Simulation summary

* gaseous LaCp2(SiH3), name: bis(cyclopentadienyl)(silyl)lanthanum: ωB97M-V//ωB97X-D3(BJ) La 5d share of the extra electron's orbital in the relaxed anion 49 %, La 6s share of the extra electron's orbital in the relaxed anion 26 %, C 2p share of the extra electron's orbital in the relaxed anion 9 %, share of the extra electron's orbital in the relaxed anion that lies outside the free atoms' occupied shells 16 %, root-mean-square radius of the extra electron's orbital in the relaxed anion 2.7 Å